DFT results

With PBEsol ΔSCF on r²SCAN+rVV10 geometries, we obtain for a Zr atom (bonded to 3 N and 5 C) of intact adsorbed ZrCp(NMe2)3 on p(2×2) asymmetric-dimer reconstruction of clean Ge(100) (at a coverage of 0.78/nm²) (remark: not checked against measurements; less sure, as electrons probably drifted into a level that the hole pulls down; less sure for a transition metal in a compound) a Zr 3d5/2 CLS relative to gas-phase ZrCp(NMe2)3 reference (Zr bonded to 3 N and 5 C) of 1.16 eV.
Calculations on a surface Zr atom (bonded to 6 O, and to N of the adsorbate; 1.5 Å below the adsorbate-free surface's top heavy atom) beside intact adsorbed NEt3 on hydroxylated m-ZrO₂(-111) slab with 4.5 bridge-bonded OH per nm² of surface (at a coverage of 0.75/nm²) with PBEsol ΔSCF on r²SCAN+rVV10 geometries (remark: its lab check passed, but had no case like this; less sure for a transition metal in a compound) yield a Zr 3d5/2 BE shift from the substrate signal of -0.15 eV.